First-principles data

K2TaNbO6 [Fm-3m], Ti substituting for Ta, 1 in 4 | DFT (PBE) | theoretical widest gap near the Fermi level: 1.722 eV | theoretical gap between filled and empty levels: 0.000 eV [experiment: undoped KTa0.5Nb0.5O3 (alloy): band gap = 3.6 eV]
GeSb2Te4 [R3m], neutral missing Sb atom (site 2 of 2), supercell of 28 atoms | r2SCAN+rVV10 | theoretical widest gap near the Fermi level: 0.384 eV | theoretical gap between filled and empty levels: 0.000 eV
Bi2O2Se [I4/mmm], neutral Li interstitial, supercell of 25 atoms | DFT (PBE) | theoretical widest gap near the Fermi level: 0.563 eV | theoretical gap between filled and empty levels: 0.000 eV
CuAlSSe [R3m], Pt substituting for Cu, 14.3% Pt | DFT (PBE) (remark: doubtful) | theoretical widest gap near the Fermi level: 0.207 eV